Computed values

We ran rev-vdW-DF2 on an ordered monolayer of the carboxylic acid C5H10O2 (R-COOH → RCOO* + ½ H2, R = butyl) on bare (110)-oriented RuAl surface (areal density 5.32 nm⁻², 2-molecule supercell) (remark: this kind of calculation missed its lab check; r2SCAN+rVV10's magnetism here may be an artefact; such changes were mostly too negative) and found that its work function shift ΔΦ on coating is -1.60 eV.